{"compound": "(001)-oriented WSTe surface", "space_group": "#216", "system": "slab thickness = 10.2 Å", "method": "HSE12s", "remark": "doubtful: it includes the strain energy of another functional's geometry", "surface energy [J/m2]": 0.37}
{"compound": "BaTiPt", "space_group": "#129", "method": "DFT-HSE06", "remark": "doubtful: it includes the strain energy of another functional's geometry", "formation energy [eV/atom]": -0.62}
{"compound": "SrPt2GaAl", "space_group": "#119", "system": "Cu atom occupying a Pt lattice site, on 1 of 10 sublattice sites", "method": "DFT-r2SCAN", "density of states within about 0.4 eV of the Fermi level [states/eV per atom]": 0.441}
{"compound": "Ge2O3", "system": "Se atom occupying an O lattice site in a sheet, on 1 of 18 sublattice sites", "method": "SevenNet-0 (machine-learned potential)", "substitution energy [eV]": 3.11}
{"compound": "Y2IrRh3Ge4", "space_group": "P-4m2", "system": "neutral Y vacancy, 30-atom cell", "method": "DFT (LDA)", "density of states within about 0.4 eV of the Fermi level [states/eV per atom]": 0.463}
{"compound": "Sc2CrReCSi2", "space_group": "P1", "method": "DFT-HSE06", "theoretical band gap [eV]": 0.00}
{"compound": "NaCrSe2", "space_group": "#164", "system": "neutral interstitial Se, simulation box of 36 atoms", "method": "DFT-r2SCAN", "net spin moment of the cell [μB]": 27, "largest spin moment on one atom [μB]": 3.063}
{"compound": "VMoP2", "space_group": "#164", "method": "DFT-r2SCAN", "lattice constant a [Å]": 3.174, "lattice constant c [Å]": 6.331, "density [g/cm³]": 6.276, "mean distance to the nearest neighbour [Å]": 2.403, "shortest distance between two atoms [Å]": 2.384}
{"compound": "Ag2Cr3TaS8", "space_group": "#166", "system": "neutral Cr-on-Ag antisite, simulation box of 28 atoms", "method": "DFT-r2SCAN", "mean outward shift of the defect site's first shell of neighbours [Å]": -0.065, "largest shift of a host atom [Å]": 0.101}
{"compound": "Tl4ZrSe4", "space_group": "#12", "system": "nanosheet, number of layers: 1", "method": "rev-vdW-DF2", "formation energy [eV/atom]": -0.62}
{"compound": "Zr2TaRh", "space_group": "P4/mmm", "method": "PET-OMAD-S (machine-learned potential)", "formation energy [eV/atom]": -0.36}
{"compound": "InB4N4P", "space_group": "#160", "system": "As atom occupying a P lattice site, x_As = 14.3%", "method": "DFT-PBEsol", "density of states within about 0.4 eV of the Fermi level [states/eV per atom]": 0.158}
{"compound": "ordered Hf0.5Ti0.5N", "space_group": "#194", "method": "PET-OMAD-S (machine-learned potential)", "volume [Å³/atom]": 10.4}
{"compound": "SnSbTe3", "space_group": "#2", "system": "neutral Sb-on-Sn antisite, simulation box of 30 atoms", "method": "rVV10", "density of states within about 0.4 eV of the Fermi level [states/eV per atom]": 0.468}
{"compound": "La2TiIr4Ge3", "space_group": "#21", "system": "Co atom occupying an Ir lattice site (site 1 of 3), on 1 of 12 sublattice sites", "method": "TM", "remark": "doubtful: it includes the strain energy of another functional's geometry", "substitution energy [eV]": 0.68}
{"compound": "Li2SiO3", "space_group": "#36", "system": "neutral Li-on-Si antisite, 36-atom supercell, elemental reference states", "method": "SevenNet-l3i5 (machine-learned potential)", "remark": "doubtful: this method may have relaxed the cell to another structure than the given one", "formation energy [eV]": 7.33}
{"compound": "(110)-oriented ZrSnO4 surface", "space_group": "#15", "system": "slab thickness = 9.2 Å", "method": "SevenNet-0+D3(BJ) (machine-learned potential)", "surface energy [J/m2]": 1.40}
{"compound": "Cs2WBr6", "space_group": "Fm-3m", "system": "(111) surface, 12.2 Å film", "method": "mBEEF", "remark": "doubtful: it includes the strain energy of another functional's geometry", "surface energy [J/m2]": 0.09}
{"compound": "Cu2ZnSiS3Se", "space_group": "Cm", "system": "Ag substituting for Cu, 1 in 8", "method": "M06-SX", "theoretical widest gap near the Fermi level [eV]": 2.482, "theoretical gap between filled and empty levels [eV]": 2.482}
{"compound": "CoNi4Al5", "space_group": "C2/m", "system": "(100) surface, 11.7 Å film", "method": "HSEsol", "work function [eV]": 4.27}
{"compound": "ScHfIrCo", "space_group": "#216", "system": "neutral Ir-on-Hf antisite, 32-atom supercell, elemental reference states", "method": "optPBE-vdW", "remark": "doubtful: it includes the strain energy of another functional's geometry", "formation energy [eV]": 1.71}
{"compound": "LiTiIrSn", "space_group": "#216", "method": "DFT-r2SCAN", "median energy of the optical transitions [eV]": 3.405}
{"compound": "Li3AlGa2O6", "space_group": "#12", "system": "Ni atom occupying a Li lattice site (site 2 of 2), on 1 of 12 sublattice sites", "method": "TASK", "theoretical gap between filled and empty levels [eV]": 1.001}
{"compound": "YMn2B2", "space_group": "I4/mmm", "system": "(100) surface, 5.1 Å film", "method": "DFT (LDA)", "work function [eV]": 3.83}